DFT results

orthorhombic ScSe (Cmcm) was studied in r²SCAN+rVV10, where its visible light transmittance of a 10 nm film equals 72 %, its hyperbolic bandwidth equals 0.12 eV and its average imaginary part of the interband relative permittivity (800–2500 nm) equals 14.
Within r²SCAN+rVV10, monoclinic Rb2TlTeSe (P21/m) is found to have a visible light transmittance of a 10 nm film of 78 %, a hyperbolic bandwidth of 1.36 eV and an average imaginary part of the interband relative permittivity (800–2500 nm) of 0.52.
hexagonal SrAg2Au3 (P6/mmm) was studied in r2SCAN, where its visible light transmittance of a 10 nm film equals 51 %, its hyperbolic bandwidth equals 0.00 eV and its average imaginary part of the interband relative permittivity (800–2500 nm) equals 20.
Within r2SCAN, tetragonal Sr2AgO2F2 (I4/mmm) is found to have a visible light transmittance of a 10 nm film of 97 %, a hyperbolic bandwidth of 1.78 eV and an average imaginary part of the interband relative permittivity (800–2500 nm) of 0.02.